First-principles data

Crystal  Symmetry  Method  Energy of formation [eV/atom]
BiNaO6Ti2  P4/mmm, No. 123  r2SCAN  -2.64